Task: estimate the HSE06 result for Y₈Cu₃Au₃Zn₂ (space group I4/mmm, #139).
Answer: electronic density of states near the Fermi level (within about 0.4 eV) 0.515 states/eV per atom